We ran DD-PBE0 on substitutional Cl on the O site in amorphous Ga-Zn-O (Ga:Zn = 1:1) (at an O site originally bonded to Ga at 1.84 Å, Ga at 1.89 Å, Zn at 1.91 Å, Fermi level at the conduction band minimum, against ½Cl2 and ½O2) (remark: a learned potential made the glass; not checked against measurements; one site in one model; includes a lasting rearrangement of the glass) and found that its formation energy (charge -1) is 1.87 eV.
We ran DFT-r2SCAN on YNi2Al3 in P6/mmm (r2SCAN structure) and found that its ballistic conductance per area (across the (0001) plane) is 0.461 ×10¹⁵ S/m², its ballistic conductance per area (across the (10-10) plane) is 0.392 ×10¹⁵ S/m², its ballistic conductance per area (across the (11-20) plane) is 0.390 ×10¹⁵ S/m² and its ballistic conductance per area (across the (10-11) plane) is 0.473 ×10¹⁵ S/m².